DFT-HSE06 predicts that CrSb2S4Br (C2/m) has a calculated bandgap energy of 1.66 eV.
r2SCAN + spin-orbit coupling predicts that Mg2SnGeN4 (Pmn21) has a SOC-induced valence-band spin splitting of 3 meV and a conduction-electron spin splitting of 0.00 meV.
DFT-r2SCAN predicts that Zr6AgAl (I4/mmm) has a ρλ product along the least favorable axis of 26.4 ×10⁻¹⁶ Ω m².
r2SCAN+U predicts that AcFeHfO5 (C2/c) has an electron effective mass m_n* (density of states) of 15 m_0, an electron effective density of states (Nc) at 300 K of 1.5e+21 cm^-3, an energy separation to the next conduction band of the same spin of 0.00 eV, a hole effective mass of 4.6 m_0, a hole DOS mass m_dh of 6.7 m_0 and an effective valence band density of states (300 K) of 4.3e+20 cm^-3.